SevenNet-l3i5 (machine-learned potential) run on YSc6GaN8 in Pm (remark: without LO-TO splitting) finished: maximum zone-center phonon frequency (no LO-TO splitting) = 665 cm-1
rev-vdW-DF2 run on anatase TiO2 in I41/amd, +1.2% uniaxial strain along [001] finished: minimum optical phonon frequency ω_min at the Γ point (imaginary modes negative) = 129.7 cm-1
rev-vdW-DF2 run on alpha-PbO in P4/nmm (remark: without LO-TO splitting) finished: maximum zone-center phonon frequency (no LO-TO splitting) = 396 cm-1
MACE-MPA-0 (machine-learned potential) run on NbMoN2 in P-3m1 finished: volume per atom = 10.5 Å^3/atom
GGA-PBE run on WHfO4 in Cmmm, at 8 gigapascals finished: DOS near EF (about ±0.2 eV) = 0.706 states/eV per atom
HSE06@PBE run on La3YO6 in P3m1 finished: calculated smallest direct gap = 5.933 eV
PET-OMAD-S (machine-learned potential) run on HfZr3O8 in I-42m, +1.6% (110) biaxial strain finished: volume per atom = 11.2 Å^3/atom
GGA-PBEsol run on CdZnF4, 2D form, uniaxial strain εxx = +3.6%, x ∥ shortest lattice vector finished: cell length a = 3.408 Å, b = 5.681 Å, average nearest-neighbor distance = 2.078 Å, distance between the outermost atomic planes = 1.942 Å, shortest bond length from Cd to its first coordination sphere = 2.225 Å, maximum first-shell bond length around cadmium = 2.247 Å